Computed values

## ordered Cs2AuP0.5As0.5 (space group Amm2, no. 38)
hybrid DFT (HSE06) results
formation energy per atom: -0.51 eV per atom

## KLiSe (space group P4/nmm, no. 129)
DFT (r2SCAN) results
formation energy per atom: -1.42 eV per atom

## LiMgPdPb (space group F-43m, no. 216)
RPA@r2SCAN results
remark: doubtful: it includes the strain energy of another functional's geometry
formation energy per atom: -0.47 eV per atom

## Na2AlGaS4 (space group C2)
DFT-PBEsol results
formation energy per atom: -1.05 eV per atom

## MgZnPbMnO6 (space group R3, no. 146)
DFT (r2SCAN) results
formation energy per atom: -1.81 eV per atom

## PtNi3Ge4 (space group Pm, no. 6)
BLYP results
formation energy per atom: -0.23 eV per atom

## Y5P4S (space group Immm, no. 71)
DFT (r2SCAN) results
formation energy per atom: -2.03 eV per atom

## GaAlAsBi (space group Pmn2_1, no. 31)
GAM results
remark: doubtful: it includes the strain energy of another functional's geometry
formation energy per atom: 0.25 eV per atom

## Hg2Zn4SeTe5 (space group P3m1, no. 156)
BEEF-vdW results
formation energy per atom: -0.33 eV per atom

## CsKP3 (space group Fmmm)
DFT (r2SCAN) results
formation energy per atom: -0.58 eV per atom

## MoCoPt2 (space group P4/mmm, no. 123)
MACE-MPA-0 (machine-learned potential) results
formation energy per atom: -0.08 eV per atom

## Rh8Ni (space group I4/mmm, no. 139)
WC results
remark: doubtful: it includes the strain energy of another functional's geometry
formation energy per atom: 0.03 eV per atom

## InAl2BSb4 (space group P-4m2, no. 115)
DFT (r2SCAN) results
formation energy per atom: 0.05 eV per atom

## CrMoP8 (space group C2, no. 5)
MS-PBEl results
remark: doubtful: it includes the strain energy of another functional's geometry
formation energy per atom: -0.26 eV per atom

## CrWRh10 (space group Cm, no. 8)
PET-OMat-S (machine-learned potential) results
formation energy per atom: -0.10 eV per atom

## tetragonal MnRh2Sb
RPA@PBEsol results
remark: doubtful: it includes the strain energy of another functional's geometry
formation energy per atom: -0.47 eV per atom

## TiCr2MnO8 (space group Cm, no. 8)
DFT-PBEsol results
formation energy per atom: -2.13 eV per atom

## V3CAs (space group Cmcm)
DFT (r2SCAN) results
formation energy per atom: -0.62 eV per atom

## MgTi2C (space group R3m, no. 160)
hybrid DFT (HSE06) results
formation energy per atom: -0.57 eV per atom

## Sc2InGa2N5 (space group P-1), P-1 order with 56% unlike pairs
DFT (r2SCAN) results
remark: doubtful: it includes the strain energy of another functional's geometry
formation energy per atom: -0.89 eV per atom

## ordered Mg0.5Cd0.5Cu2P2 (space group C2/m, no. 12)
DFT-PBEsol results
formation energy per atom: -0.10 eV per atom

## K3Ag2AuAs2 (space group P1)
vdW-DF2 results
remark: doubtful: it includes the strain energy of another functional's geometry
formation energy per atom: -0.48 eV per atom

## MoCo4Al5 (space group P4/mmm)
RPA@PBEsol results
remark: doubtful: it includes the strain energy of another functional's geometry
formation energy per atom: -0.40 eV per atom

## SiBiTe3 (space group P2_1/m, no. 11)
r2SCAN+rVV10 results
formation energy per atom: -0.04 eV per atom